r²SCAN predicts that BaCaGaGe (space group #38) has a shear modulus G of 22.6 GPa, a Young's modulus of 54.8 GPa, a Poisson ratio of 0.21, a calculated density of 4.31 g/cm^3, a bulk modulus B of 30.1 GPa and a universal anisotropy index A^U of 0.91.
r²SCAN gives FeAl6 (space group #63) a shear modulus G of 66.9 GPa, a Young's modulus of 169 GPa, a Poisson ratio of 0.26, a calculated density of 3.52 g/cm^3, a bulk modulus B of 118 GPa and a universal anisotropy index A^U of 0.42. In the lab, FeAl6 (Cmcm) shows a density of 3.45 g/cm³ (orthorhombic).